{"formula": "BaInP", "sg": "P4/nmm", "case": "In(Ba) (q = 0), 24-atom cell, from the pure elements", "xc": "DFT (PBEsol)", "defect formation energy [eV]": 2.7}
{"formula": "Sr2AsAt", "sg": "R-3m", "xc": "hybrid DFT (HSE06)", "volume [Å³ per atom]": 37}
{"formula": "BiAs2S4", "sg": "P1", "case": "Te(As) (site 4 of 4), 1 in 8", "xc": "DFT (r2SCAN)", "substitution energy [eV]": 0.8}
{"formula": "NbAlC", "sg": "P4/nmm", "xc": "PET-OMAD-S (machine-learned potential)", "remark": "doubtful: the cell is unstable against strain in DFT", "bulk modulus [GPa]": 155}
{"formula": "SrCu2Se2", "sg": "P-3m1", "case": "(11-20) surface, 4.1 Å film", "xc": "DFT (PBEsol)", "ionization potential [eV]": 3.9}
{"formula": "Zr4Ag", "sg": "I4/mmm", "xc": "DFT (LDA)", "density of states within about 0.4 eV of the Fermi level [states/eV per atom]": 1.017}
{"formula": "Cu2InO4", "sg": "I41/a", "case": "He(i) (q = 0), 28-atom cell, from the pure elements", "xc": "MS-PBEl", "remark": "doubtful: it includes the strain energy of another functional's geometry", "defect formation energy [eV]": 2.9}
{"formula": "ordered ZrSb0.5P0.5(11-20)", "sg": "P63/mmc", "case": "9.5 Å film", "xc": "DFT (PBEsol)", "surface energy [J/m²]": 1.8}
{"formula": "4H-zinc sulphide", "case": "Pt(Zn) (site 1 of 2), 1 in 16", "xc": "DFT (PBEsol)", "remark": "doubtful", "net spin moment of the cell [μB]": 0.200, "largest spin moment on one atom [μB]": 0.071}
{"formula": "Zr3PtCu2Al3", "sg": "P-62m", "case": "(10-10) surface, 22.7 Å film", "xc": "DFT (PBEsol)", "work function [eV]": 3.4}
{"formula": "Ca2Au2PSb", "sg": "P3m1", "case": "neutral P vacancy, 24-atom cell", "xc": "DFT (r2SCAN)", "mean outward shift of the defect site's first shell of neighbours [Å]": 0.063, "largest shift of a host atom [Å]": 0.066}
{"formula": "Pt2Ni(001)", "sg": "I4/mmm", "case": "22.0 Å film", "xc": "rVV10", "remark": "doubtful", "magnetocrystalline anisotropy (positive for an easy axis) [meV/atom]": -0.246, "magnetocrystalline anisotropy per area of the film (positive for an easy axis) [mJ/m²]": -6.079}
{"formula": "Sc2BiS(11-20)", "sg": "R-3m", "case": "3.8 Å film", "xc": "DFT (PBEsol)", "calculated band gap [eV]": 0.0}
{"formula": "Ta2Fe3Co(10-10)", "sg": "P63/mmc", "case": "4.1 Å film", "xc": "DFT (r2SCAN)", "density of states within about 0.2 eV of the Fermi level [states/eV per atom]": 0.932, "spin polarisation near the Fermi level [%]": -14.21, "largest spin moment on one atom [μB]": 3.044}
{"formula": "BaIr4Si4(001)", "sg": "I4/m", "case": "4.1 Å film", "xc": "DFT (r2SCAN)", "work function [eV]": 4.1}
{"formula": "Pt3Ag2(10-10)", "sg": "P-3m1", "case": "9.5 Å film", "xc": "DFT (PBEsol)", "surface energy [J/m²]": 1.9}